r2SCAN+rVV10 gives the reaction MoCp2H2 → C10H11Mo* + H* (by C-H scission; MoCp2H2 = bis(cyclopentadienyl)dihydridomolybdenum) at a full inhibitor layer of butanethiol (bound by BuSH → C4H9S* + ½ H2; 6.1 per nm²) on bare W(110) (1.48 nm² cell) (remark: not checked against measurements; from a constrained structure, not a true saddle) a transition-state energy relative to the separated reactants of 5.57 eV and an activation barrier relative to the adsorbed state of 5.92 eV.
r2SCAN+rVV10 gives tricarbonyl(trimethylenemethane)ruthenium adsorbed on Cu(100)(c(2×2))-Cl with Cl at θ = 0.5 in hollow sites of fourfold coordination (simulation cell cross-section 1.01 nm²) a change in the cell's dipole moment on adsorption (positive if its positive end points outward) of 0.08 e Å, an adsorption-induced work function change of -0.15 eV, a zero-point energy correction to the adsorption energy of 0.01 eV and a harmonic adsorption entropy at 250 °C and 1 bar of -169 J/(mol K).
transition-state theory on r2SCAN+rVV10 predicts that the reaction Ru(cymene)(C6H7)* + H2 → RuH(C6H7)(cymene·H)* on Cu2O(100) with 5.6 bridging OH per nm² (a model of copper's native oxide), carrying the product of Ru(cymene)(chd) → C16H21Ru* + H* (by C-H scission, and then H2O leaves to the gas, taking the surface's OH with it) (in-plane cell area 1.43 nm², pressure of the gas 10 Pa) (remark: not checked against measurements; a lower path may exist; the precursor's own reaction is doubtful; the product can fall back, so it assumes a further step that takes 1 s; with estimated vibrations) has a log10 of the net rate per site in s⁻¹ at 150 °C, for this reaction in the absence of competing ones of -21.3, a log10 of the net rate per site in s⁻¹ at 250 °C, for this reaction in the absence of competing ones of -19.1, a log10 of the net rate per site in s⁻¹ at 350 °C, for this reaction in the absence of competing ones of -17.7 and a log10 of the net rate per site in s⁻¹ at 450 °C, for this reaction in the absence of competing ones of -16.7.
transition-state theory on rev-vdW-DF2//r2SCAN+rVV10 gives the reaction C2H5* + H2O → C2H6O + H* at a full inhibitor layer of iodoethane (bound by EtI → C2H5* + I*; 1.7 per nm²) on OH-terminated amorphous HfO₂ (6.7 OH nm⁻²) (in-plane cell area 1.19 nm², pressure of the gas 10 Pa) (remark: r2SCAN+rVV10 missed its lab check on layers' densities and losses; one patch of a glass that a learned potential made; other bonds change too) a log10 of the net rate per site in s⁻¹ at 150 °C, for this reaction in the absence of competing ones of -13.0, a log10 of the net rate per site in s⁻¹ at 250 °C, for this reaction in the absence of competing ones of -10.4, a log10 of the net rate per site in s⁻¹ at 350 °C, for this reaction in the absence of competing ones of -8.6 and a log10 of the net rate per site in s⁻¹ at 450 °C, for this reaction in the absence of competing ones of -7.2.
optB88-vdW//r2SCAN+rVV10 gives the reaction [C4H9O3P]H* + HfCl4 → [C4H9O3P]HfCl3* + HCl at a full inhibitor layer of butylphosphonic acid (bound by BuPO3H2 + OH* → PC4H10O3* + H2O; 1.4 per nm²), less one molecule per cell, on amorphous WO₃ slab with a surface OH density of 4.1 per nm², modeling the native oxide on tungsten (simulation cell cross-section 1.46 nm²) (remark: not checked against measurements; one patch of a glass that a learned potential made) a transition-state energy relative to the separated reactants of -0.83 eV, an activation barrier relative to the adsorbed state of 0.31 eV, a reaction energy before product desorption, relative to the separated reactants of -1.03 eV and a ΔE_r for non-interacting reactants going to non-interacting products of -0.63 eV.
transition-state theory on optB88-vdW//r2SCAN+rVV10 predicts that the reaction MoO2Cl2 → MoO2Cl2* (between the inhibitors) at a full inhibitor layer of butylsilane (bound by SiH3(nBu) → SiC4H11* + ½ H2; 5.6 per nm²) on clean (100) surface of TiN (in-plane cell area 1.78 nm², pressure of the gas 10 Pa) (remark: not checked against measurements; from a constrained structure, not a true saddle; the reference layer relaxed to a lower form; the top may be a constrained point on the way into the layer; with estimated vibrations) has a log10 of the net rate per site in s⁻¹ at 250 °C, for this reaction in the absence of competing ones of -28.0, a log10 of the net rate per site in s⁻¹ at 400 °C, for this reaction in the absence of competing ones of -21.8 and a log10 of the net rate per site in s⁻¹ at 550 °C, for this reaction in the absence of competing ones of -17.9.
HSE06-D3(BJ)//r2SCAN+rVV10 gives the reaction Ru(PhEt)(Et-chd) → Ru(PhEt)* + Et-chd (Ru(PhEt)(Et-chd) = (1-ethyl-1,4-cyclohexadiene)(ethylbenzene)ruthenium) on Co native oxide surface model: wurtzite CoO(0001), 5.7 OH/nm², all bridging (simulation cell cross-section 1.40 nm²) (remark: not checked against measurements) a reaction energy before product desorption, relative to the separated reactants of -0.01 eV, a ΔE_r for non-interacting reactants going to non-interacting products of 0.78 eV, a reaction energy between isolated reactants and isolated products, surface annealed of 0.46 eV and an E_des of the gaseous product of 0.79 eV.
transition-state theory on optB88-vdW//r2SCAN+rVV10 predicts that the reaction O-H* + Ru(C6H6)(chd) → O-Ru(C6H6)(chd·H)* (Ru(C6H6)(chd) = (benzene)(1,3-cyclohexadiene)ruthenium) on OH-terminated amorphous Al₂O₃ (7.2 OH nm⁻²) (in-plane cell area 1.11 nm², pressure of the gas 10 Pa) (remark: r2SCAN+rVV10 missed its lab check on sticking probabilities; a lower path may exist; one patch of a glass that a learned potential made; other bonds change too; the slab has a lower form) has a log10(k_rev/s⁻¹) at 250 °C of 3.0.
r2SCAN+rVV10 gives the reaction [C4H10O3P]* + Ru(tmm)(CO)3 → [C4H10O3P]Ru(tmm)(CO)2* + CO (Ru(tmm)(CO)3 = tricarbonyl(trimethylenemethane)ruthenium) at a full inhibitor layer of butylphosphonic acid (bound by BuPO3H2 + OH* → PC4H10O3* + H2O; 4.7 per nm²) on OH-terminated amorphous Ta₂O₅ (4.7 OH nm⁻²) (simulation cell cross-section 1.27 nm²) (remark: not checked against measurements; a higher saddle may lie on the way; from a constrained structure, not a true saddle; one patch of a glass that a learned potential made; the slab has a lower form) a transition-state energy relative to the separated reactants of 2.26 eV and an activation barrier relative to the adsorbed state of 2.81 eV.
transition-state theory on optB88-vdW//r2SCAN+rVV10 gives tetrakis(dimethylamido)hafnium adsorbed on a full inhibitor layer of 1-hexene (bound by BuCHCH2 → C6H11* + ½ H2; 4.4 per nm²), less one molecule per cell, on Ru(0001) (clean surface) (in-plane cell area 1.57 nm², pressure of the gas 10 Pa) (remark: not checked against measurements; with estimated vibrations) a log10 of the equilibrium site occupancy (fraction of sites) by the intact molecule at 250 °C, neglecting reactions of -3.0.
HSE06-D3(BJ)//r2SCAN+rVV10 gives the reaction Ru(tmm)(CO)3 → Ru(tmm)(CO)2* + CO (Ru(tmm)(CO)3 = tricarbonyl(trimethylenemethane)ruthenium) at a full inhibitor layer of aniline (bound by aniline + OH* → C6H6N* + H2O; 2.7 per nm²), less one molecule per cell, on amorphous MoO3 with 4.1 OH per nm² (a model of molybdenum's native oxide) (1.46 nm² cell) (remark: not checked against measurements; from a constrained structure, not a true saddle; one patch of a glass that a learned potential made) a transition-state energy relative to the separated reactants of 1.16 eV, an activation barrier relative to the adsorbed state of 2.26 eV and a ΔE_TS = E_TS(with inhibitor) − E_TS(without inhibitor), best site on each surface of 0.13 eV.
r2SCAN+rVV10 gives the reaction Ru(cymene)(chd·H)* + H2 → RuH(cymene)* + chd·H2 on Si(100)-(2×1), with one H on each dimer atom, carrying the product of Si-H* + Ru(cymene)(chd) → Si-Ru(cymene)(chd·H)* (simulation cell cross-section 1.18 nm²) (remark: not checked against measurements; a lower path may exist; the precursor's own reaction is doubtful; the saddle may be that of another motion) an activation barrier relative to the adsorbed state of 0.99 eV and a transition-state energy relative to the separated reactants of 0.93 eV.
r2SCAN+rVV10 predicts that tricarbonyl(trimethylenemethane)ruthenium adsorbed on a full inhibitor layer of 3-hexyne (bound by hexyne → C6H9* + ½ H2; 3.0 per nm²), less one molecule per cell, on Pt(111) (clean surface) (simulation cell cross-section 1.67 nm²) (remark: it binds more strongly between the inhibitors) has a minimum interatomic distance between C of the adsorbed molecule and Pt of the substrate surface of 1.97 Å, a vertical distance of the precursor's Ru above the undisturbed layer's highest heavy atom of -1.4 Å and a net molecular charge in the adsorbed state (Bader partitioning) of -0.11 e.
r2SCAN+rVV10 predicts that the reaction C3H9Si* → CH3* + C2H6Si* at a full inhibitor layer of chlorotrimethylsilane (bound by SiMe3Cl → SiC3H9* + Cl*; 2.0 per nm²) on Mo(110) (clean surface) (simulation cell cross-section 1.54 nm²) (remark: this method missed its lab check on layers' densities and losses; the products may lie far above their lowest places) has an energy of reaction to the adsorbed products of 0.09 eV.
transition-state theory on optB88-vdW//r2SCAN+rVV10 gives the reaction Co(CO)2* + H2 → Co(CO)(H2)* + CO on a-SiO₂ at 4.1 OH nm⁻² with surface-bound O-Co(CO)₂* from the CpCo(CO)2 + O-H* ligand-exchange step with cyclopentadiene elimination (in-plane cell area 1.45 nm², pressure of the gas 10 Pa) (remark: not checked against measurements; a lower path may exist; no saddle was found; one patch of a glass that a learned potential made; the precursor's own reaction is doubtful; the slab has a lower form) a log10 of the reaction probability per surface collision at 250 °C of -13.6.
transition-state theory on rev-vdW-DF2//r2SCAN+rVV10 gives the reaction MoCl5 → MoCl4* + Cl* at a full inhibitor layer of 3-hexyne (bound by hexyne → C6H9* + ½ H2; 3.2 per nm²) on bare c-TaN(100) (distorted) (in-plane cell area 1.54 nm², pressure of the gas 10 Pa) (remark: not checked against measurements; each molecule is taken to wait as the bound ion; from a constrained structure, not a true saddle; its electronic state is in doubt; the adsorbed precursor is ionized, so this holds only at about one per cell; the ideal slab's distortion is peculiar to this cell; the inhibitors move aside, over an unknown barrier; the product can fall back, so it assumes a further step that takes 1 s; the top may be a constrained point on the way into the layer; with estimated vibrations) a log10 of the net rate per site in s⁻¹ at 250 °C, for this reaction in the absence of competing ones of -21.3, a log10 of the net rate per site in s⁻¹ at 400 °C, for this reaction in the absence of competing ones of -20.0 and a log10 of the net rate per site in s⁻¹ at 550 °C, for this reaction in the absence of competing ones of -19.2.